According to DFT-r2SCAN, the (0001) surface of Ir2Pt (P-3m1) has a surface energy γ of 1.95 J m⁻².
At the DFT-r2SCAN level, the (112) surface of ScHfAlSi2 (Imm2) shows a surface energy γ of 1.60 J m⁻².
At the DFT-r2SCAN level, a (001)-oriented surface of HfMoTc (Imma) shows a surface energy γ of 2.93 J m⁻².
According to DFT-r2SCAN, a (1-11)-oriented surface of PbPt2O4 (P-1) has a surface energy γ of 1.28 J m⁻².